We ran r²SCAN with HSE06 band edges on a v_N center in YSc2N3 (P-3m1) (Wyckoff position 1b at (0, 0, 0.5)) (remark: further charges may be stable; Its formation energy is below zero at every Fermi level, so either the crystal takes up this defect in bulk, or a competing phase that would limit it isn't listed) and found that its transition level ε(3+/2+) measured from the VBM is 0.13 eV and its transition level ε(3+/2+) measured down from the CBM is 0.79 eV.
When the Bi_Si-v_Si associate in diamond cubic Si is calculated with r2SCAN, the transition level ε(1+/0) measured from the VBM is 0.04 eV and the acceptor ionization energy (0/1-) is 0.56 eV.
We ran r²SCAN with HSE06 band edges on a Cu_i center in Mo2O4(P2O7) (Pnma) (remark: further charges may be stable) and found that its transition level ε(2+/1+) measured from the VBM is 1.99 eV and its transition level ε(2+/1+) measured down from the CBM is 2.23 eV.
We ran r²SCAN with HSE06 band edges on a P_S center in IrS2 (Pnma) (Wyckoff site 4c, atomic coordinates 0.26, 0.25, 0.68) and found that its acceptor ionization energy (0/1-) is 0.05 eV and its transition level ε(0/1-) measured down from the CBM is 1.08 eV.
When a Ta_i center in m-HfO2 is calculated with r²SCAN with HSE06 band edges, the transition level ε(2+/1+) measured from the VBM is 4.10 eV, the transition level ε(2+/1+) measured down from the CBM is 1.59 eV, the transition level ε(1+/0) measured from the VBM is 4.39 eV, the donor ionization energy (1+/0) is 1.30 eV, the acceptor ionization energy (0/1-) is 4.89 eV and the transition level ε(0/1-) measured down from the CBM is 0.79 eV.
We ran HSE06 on a Sn_As center in Rb2AgAs3Se6 (P21/c) (atomic position 4e: 0.34, 0.54, 0.37) and found that its transition level ε(1+/0) measured from the VBM is 0.33 eV, its donor ionization energy (1+/0) is 1.81 eV, its acceptor ionization energy (0/1-) is 0.76 eV and its transition level ε(0/1-) measured down from the CBM is 1.38 eV.
We ran PBE0 on Ga vacancy in β-Ga2O3 (C2/m) (remark: v_Ga(+2) can rearrange into a lower defect; the host may rearrange around v_Ga(+2); v_Ga(+1) can rearrange into a lower defect; the host may rearrange around v_Ga(+1); v_Ga can rearrange into a lower defect) and found that its transition level ε(2+/1+) measured from the VBM is 0.74 eV.
We ran r²SCAN with HSE06 band edges on P vacancy in SrGe2P2 (P42mc) and found that its transition level ε(1+/0) measured from the VBM is 0.53 eV, its donor ionization energy (1+/0) is 0.59 eV, its acceptor ionization energy (0/1-) is 0.64 eV and its transition level ε(0/1-) measured down from the CBM is 0.49 eV.
We ran r²SCAN with HSE06 band edges on interstitial Y in 2H-YCuO2 (P63/mmc) and found that its transition level ε(3+/2+) measured from the VBM is 1.66 eV, its transition level ε(3+/2+) measured down from the CBM is 2.29 eV, its transition level ε(2+/1+) measured from the VBM is 2.03 eV, its transition level ε(2+/1+) measured down from the CBM is 1.92 eV, its transition level ε(1+/0) measured from the VBM is 2.47 eV and its donor ionization energy (1+/0) is 1.48 eV.
We ran HSE06 on a F_S center in PrHo3S6 (P21/m) (atomic position 2e: 0.48, 0.25, 0.11) (remark: further charges may be stable; 4f levels left out) and found that its transition level ε(1+/0) measured from the VBM is 1.75 eV and its donor ionization energy (1+/0) is 0.04 eV.
When a Sb_Sn center in SnGeS3 (P21/c) is calculated with r²SCAN+rVV10 with HSE06 band edges (remark: further charges may be stable), the transition level ε(1+/3-) measured from the VBM is 1.34 eV and the transition level ε(1+/3-) measured down from the CBM is 0.83 eV.
When a v_F center in ZnAu2F8 (P21/c) (atomic position 4e: 0.07, 0.1, 0.19) is calculated with DD-RSH-CAM (remark: further charges may be stable), the transition level ε(1+/0) measured from the VBM is 3.14 eV, the donor ionization energy (1+/0) is 3.98 eV, the acceptor ionization energy (0/1-) is 6.63 eV and the transition level ε(0/1-) measured down from the CBM is 0.49 eV.
We ran HSE06 on a Pb_Bi center in Bi14O16(SeO4)5 (C2) (Wyckoff site 4c, atomic coordinates 0.24, 0, 0.82) (remark: further charges may be stable) and found that its transition level ε(3+/2+) measured from the VBM is 0.36 eV, its transition level ε(3+/2+) measured down from the CBM is 3.50 eV, its transition level ε(2+/1-) measured from the VBM is 1.06 eV and its transition level ε(2+/1-) measured down from the CBM is 2.80 eV.
When a v_S center in ordered Mg0.2Cd0.8S (R3m) (Wyck. 3a, frac. coords. 0 0 0.15) is calculated with DD-RSH-CAM, the transition level ε(2+/0) measured from the VBM is 1.76 eV and the transition level ε(2+/0) measured down from the CBM is 1.29 eV.
When a Ta_i center in B-Ta2O5 is calculated with r²SCAN with HSE06 band edges (remark: further charges may be stable), the transition level ε(5+/3+) measured from the VBM is 3.60 eV, the transition level ε(5+/3+) measured down from the CBM is 1.09 eV, the transition level ε(3+/1+) measured from the VBM is 3.77 eV, the transition level ε(3+/1+) measured down from the CBM is 0.93 eV, the transition level ε(1+/1-) measured from the VBM is 4.15 eV and the transition level ε(1+/1-) measured down from the CBM is 0.55 eV.
When a Mg_Cu center in rhombohedral beta-CuSCN is calculated with r²SCAN with HSE06 band edges (remark: further charges may be stable), the transition level ε(1+/1-) measured from the VBM is 1.32 eV and the transition level ε(1+/1-) measured down from the CBM is 2.10 eV.
When a Hf_Sc center in Sc2Se3 (Fddd) (at (x, y, z) = (0.12, 0.12, 0.04), Wyckoff 16g) is calculated with r²SCAN with HSE06 band edges (remark: further charges may be stable), the transition level ε(1+/0) measured from the VBM is 1.44 eV and the donor ionization energy (1+/0) is 0.02 eV.
We ran HSE06 on a v_S center in Ag2InBS4 (I-4) and found that its transition level ε(2+/0) measured from the VBM is 0.55 eV and its transition level ε(2+/0) measured down from the CBM is 1.60 eV.
When a Se_S center in ordered Sb2Se0.75S2.25 (P-1) (site multiplicity 2, Wyckoff letter i, coordinates 0.06, 0.06, 0.38) is calculated with HSE06, the transition level ε(2+/0) measured from the VBM is 0.16 eV, the transition level ε(2+/0) measured down from the CBM is 1.52 eV, the transition level ε(0/2-) measured from the VBM is 1.52 eV and the transition level ε(0/2-) measured down from the CBM is 0.16 eV.
We ran DD-RSH-CAM on Zr on Lu's site in Lu3AlO6 (Cmc21) (site 4a at 0 0.1 0) (remark: further charges may be stable) and found that its transition level ε(1+/0) measured from the VBM is 6.39 eV, its donor ionization energy (1+/0) is 0.85 eV, its acceptor ionization energy (0/1-) is 7.05 eV, its transition level ε(0/1-) measured down from the CBM is 0.20 eV, its transition level ε(1-/2-) measured from the VBM is 7.12 eV and its transition level ε(1-/2-) measured down from the CBM is 0.12 eV.
When a Ge_In center in c-In2O3 (Wyck. 8a, frac. coords. 0 0 0) is calculated with HSE06 (remark: further charges may be stable), the transition level ε(1+/0) measured from the VBM is 2.57 eV and the donor ionization energy (1+/0) is 0.03 eV.
We ran r²SCAN with HSE06 band edges on a Sb_Te center in ordered BeTe0.6Se0.4 (I-4m2) (Wyckoff site 2c, atomic coordinates 0, 0.5, 0.25) (remark: further charges may be stable) and found that its acceptor ionization energy (0/1-) is 0.85 eV and its transition level ε(0/1-) measured down from the CBM is 1.81 eV.
We ran DD-RSH-CAM on a v_N center in MgGa2GeN4 (I-42m) and found that its transition level ε(3+/2+) measured from the VBM is 0.86 eV, its transition level ε(3+/2+) measured down from the CBM is 3.09 eV, its transition level ε(2+/1+) measured from the VBM is 0.97 eV, its transition level ε(2+/1+) measured down from the CBM is 2.97 eV, its transition level ε(1+/0) measured from the VBM is 3.43 eV and its donor ionization energy (1+/0) is 0.51 eV.
We ran r2SCAN on the H_i-H_i associate in ordered Hf0.5Zr0.5O2 (Pc) (ordered alloy phase) and found that its transition level ε(2+/0) measured from the VBM is 2.96 eV and its transition level ε(0/2-) measured from the VBM is 3.18 eV.